Simulation summary

r²SCAN+rVV10 predicts that As substituting for Pd in L12 TiPd3 (space group Pm-3m) (1 in 24) has a density of states within about 0.4 eV of the Fermi level of 0.846 states/eV per atom.
HSE06 gives W incorporated on the Sc sublattice in ScGaAl (space group P-6m2, #187) (site fraction 1/12) a density of states within about 0.4 eV of the Fermi level of 0.292 states/eV per atom.
PBEsol predicts that Sc2RhGa8 (space group Cmmm, #65) has a density of states within about 0.4 eV of the Fermi level of 0.330 states/eV per atom.
HISS predicts that P incorporated on the N sublattice (site 3 of 3) in HfTa5N6 (space group P-3m1, #164) (site fraction 1/24) has a density of states within about 0.4 eV of the Fermi level of 0.213 states/eV per atom.